At the r2SCAN and r2SCAN+rVV10 level, SnGa4Se7 [Pc] shows a highest longitudinal-optic (LO) polar mode frequency of 296 cm-1.
According to PBEsol + spin-orbit coupling, MgPt5As [P4/mmm] has an electron–phonon mass-enhancement parameter λ of 0.24, a proportion of the total e-ph coupling strength λ carried by the three lowest-lying branches of 30 %, a SC transition temperature (Tc) of 0.00 K, an anisotropic Tc of 0.00 K, an electronic specific heat coefficient γ including electron-phonon enhancement of 9.5 mJ/(K² mol of formula units) and a sum of the spin-up and spin-down DOS at the Fermi energy of 0.46 per eV per atom.
According to r²SCAN, γ-Zn3P2O8 [P2_1/c] (temperature: 300 K) has a lattice thermal conductivity of 1.3 W/m·K, an isotopically pure lattice thermal conductivity of 1.3 W/m·K, a κph with boundary scattering for 100 nm grains of 1.2 W/m·K, a lattice thermal diffusivity αL of 0.58 mm²/s, an isochoric heat capacity Cv of 2.31 MJ/(m³ K) and a heat-capacity-weighted anharmonic phonon linewidth as a percentage of frequency of 5.2.
At the r²SCAN level, Gd4Zr3O12 [P1] shows a highest phonon frequency ω_max of 708 cm-1, a highest zone-center longitudinal optical phonon frequency of 704 cm-1, a mean phonon frequency of 324 cm-1, a Debye characteristic temperature from the first moment of the phonon spectrum of 622 K, a largest gap in the phonon spectrum of 30 cm-1 and a ZPE of 60.3 meV per atom.